Task: estimate the HSE06 result for Bi₄InTl₃Ba₄ in Cm, No. 8 (on the lattice of Ba4Tl3InSb4).
Answer: calculated minimum direct band gap 1.139 eV

Q: What does HSE06 give for CdSnZn2Te4 in I-4?
A: The calculated minimum direct band gap is 1.856 eV.